Computed values

rev-vdW-DF2 predicts that solid C15H30N3S6Sb (SMILES CCN(CC)C(=S)[S][Sb]([S]C(=S)N(CC)CC)[S]C(=S)N(CC)CC) (molecular crystal, space group P21/c, 4 formula units per primitive cell, an ordered model of a disordered crystal) has a mean Sb-S bond length of 2.661 Å, a shortest intermolecular Sb-S contact of 3.20 Å, a shortest intermolecular Sb-Sb contact of 4.10 Å and a shortest intermolecular Sb-C contact of 3.53 Å.